Computed values

an isolated slab with 3 metal-atom layers built from bulk P21/c Hf0.5Zr0.5O2 in the (001) orientation (Hf and Zr ordered on alternating planes, unpassivated) was studied in HSE06 on r²SCAN+rVV10 geometries (remark: not checked against measurements; it may have no barrier to the lower form; only metastable; the k-mesh can miss a band edge), where its ionisation energy (face with the higher vacuum level) equals 8.09 eV, its ionisation energy (face with the lower vacuum level) equals 7.80 eV, its electron affinity (face with the higher vacuum level) equals 3.00 eV, its electron affinity (face with the lower vacuum level) equals 2.72 eV and its theoretical band gap (counting any surface states) equals 5.1 eV.

the clean Ta(110) surface was studied in RPBE on r²SCAN+rVV10 geometries, where its work function equals 4.7 eV.